First-principles data

Task: estimate the PET-OMAD-S (machine-learned potential) result for ZnHf4Si (#97) (+2% [110] uniaxial strain).
Answer: volume 19 Å³ per atom